{"compound": "Se4Ti3", "space_group": "P63/m", "method": "r2SCAN+rVV10", "G-modulus [GPa]": 47, "Young's modulus E [GPa]": 113}
{"compound": "B2CuO4", "space_group": "I-42d", "method": "r2SCAN+U", "G-modulus [GPa]": 114, "Young's modulus E [GPa]": 286}
{"compound": "O2Ti5", "space_group": "C2/c", "method": "DFT-r2SCAN", "G-modulus [GPa]": 89, "Young's modulus E [GPa]": 228}
{"compound": "AsTeZr", "space_group": "P4/nmm", "method": "r2SCAN+rVV10", "G-modulus [GPa]": 37, "Young's modulus E [GPa]": 97}
{"compound": "CoFe8O16Zn3", "space_group": "P-4m2", "method": "r2SCAN+U", "G-modulus [GPa]": 75, "Young's modulus E [GPa]": 197}
{"compound": "InNd6Si2", "space_group": "Immm", "method": "DFT-r2SCAN", "G-modulus [GPa]": 27, "Young's modulus E [GPa]": 69}
{"compound": "SrYPd2", "space_group": "P4/mmm", "method": "DFT-r2SCAN", "G-modulus [GPa]": 26, "Young's modulus E [GPa]": 68}
{"compound": "BGe3Nb5", "space_group": "P63/mcm", "method": "DFT-r2SCAN", "G-modulus [GPa]": 120, "Young's modulus E [GPa]": 301}
{"compound": "Hf4LiSe8", "space_group": "R-3m", "method": "r2SCAN+rVV10", "G-modulus [GPa]": 26, "Young's modulus E [GPa]": 65}
{"compound": "In2SeTe", "space_group": "P-3m1", "method": "r2SCAN+rVV10", "G-modulus [GPa]": 14, "Young's modulus E [GPa]": 36}
{"compound": "FeMn2Pb3", "space_group": "Cmmm", "method": "DFT-r2SCAN", "G-modulus [GPa]": 30, "Young's modulus E [GPa]": 77}
{"compound": "BN3Ti6", "space_group": "P21/m", "method": "DFT-r2SCAN", "G-modulus [GPa]": 115, "Young's modulus E [GPa]": 293}
{"compound": "S5SbY7", "space_group": "Cmcm", "method": "DFT-PBEsol", "G-modulus [GPa]": 40, "Young's modulus E [GPa]": 104}
{"compound": "GaO6Sm3", "space_group": "Cmc21", "method": "r2SCAN+rVV10", "G-modulus [GPa]": 62, "Young's modulus E [GPa]": 163}
{"compound": "InN4Zr6", "space_group": "Cmcm", "method": "DFT (LDA)", "G-modulus [GPa]": 100, "Young's modulus E [GPa]": 256}
{"compound": "Ge3SbTe5Tl", "space_group": "Cm", "method": "r2SCAN+rVV10", "G-modulus [GPa]": 17, "Young's modulus E [GPa]": 43}
{"compound": "LaNiSn2", "space_group": "Cmcm", "method": "DFT-r2SCAN", "G-modulus [GPa]": 39, "Young's modulus E [GPa]": 102}
{"compound": "Si2Ti2V", "space_group": "P4/mbm", "method": "DFT-r2SCAN", "G-modulus [GPa]": 117, "Young's modulus E [GPa]": 281}
{"compound": "Mg3Hg12RuS16", "space_group": "Fmm2", "method": "r2SCAN+rVV10", "G-modulus [GPa]": 14, "Young's modulus E [GPa]": 38}
{"compound": "AuCdSm", "space_group": "P-62m", "method": "DFT-r2SCAN", "G-modulus [GPa]": 25, "Young's modulus E [GPa]": 67}
{"compound": "CrNdO3", "space_group": "Pnma", "method": "r2SCAN+U+rVV10", "G-modulus [GPa]": 101, "Young's modulus E [GPa]": 259}
{"compound": "La3Cu3Sb4", "space_group": "I-43d", "method": "DFT-r2SCAN", "G-modulus [GPa]": 49, "Young's modulus E [GPa]": 120}
{"compound": "Ca2Ni3Si5", "space_group": "Ibam", "method": "DFT-r2SCAN", "G-modulus [GPa]": 62, "Young's modulus E [GPa]": 158}
{"compound": "Nb5Re", "space_group": "Cmmm", "method": "DFT-r2SCAN", "G-modulus [GPa]": 49, "Young's modulus E [GPa]": 136}